Calculated properties

Formula  Symmetry  Functional  Result  experiment
elpasolite Rb$_2$NaInF$_6$  -  r²SCAN  density 4.33 g/cm³; cohesive energy 4.04 eV/atom  -
WNiOs  #40  r²SCAN  density 17.75 g/cm³; energy above competing phases 66 meV/atom; cohesive energy 6.90 eV/atom; states at Fermi level 0.53 per eV per atom  -
Lu$_4$Ir$_7$Ge$_4$Si$_2$  #139  GGA-PBE  density 13.95 g/cm³; energy above competing phases 1 meV/atom; cohesive energy 6.32 eV/atom; states at Fermi level 0.32 per eV per atom  -
cadmium orthogermanate  #122  r²SCAN  density 5.96 g/cm³; cohesive energy 4.01 eV/atom  Cd2GeO4 (olivine, Pnma): density 6.4 g/cm³ (direct density measurement)
NiAs-type manganese selenide  #194  r²SCAN  density 5.63 g/cm³; cohesive energy 3.80 eV/atom  MnSe (Fm-3m): cohesive energy 680 kJ/mol (heats of formation); MnSe (cubic, Fm-3m): density 5.59 g/cm³ (288 K)
Rb2HgTe2  Ibam  r2SCAN+rVV10  density 5.08 g/cm³; energy above competing phases -36 meV/atom; cohesive energy 2.39 eV/atom  -
CrSnF$_4$  #146  GGA-PBE  density 4.00 g/cm³; energy above competing phases 151 meV/atom; cohesive energy 4.17 eV/atom  -
ScB$_2$CO$_6$  #2  r²SCAN  density 2.64 g/cm³; energy above competing phases 134 meV/atom; cohesive energy 6.56 eV/atom  -
PaCl$_4$F  #87  r²SCAN  density 3.53 g/cm³; energy above competing phases 6 meV/atom; cohesive energy 4.56 eV/atom  -
tribromoborane  #176  r2SCAN+D4  density 3.36 g/cm³; energy above competing phases -391 meV/atom  density 3.41 g/cm³ (hexagonal, calculated from unit cell)
RbHfOF$_3$  #11  r²SCAN  density 7.06 g/cm³; cohesive energy 5.67 eV/atom  -
K$_4$CuNiS$_4$  #2  r²SCAN  density 2.66 g/cm³; energy above competing phases 34 meV/atom; cohesive energy 3.35 eV/atom  -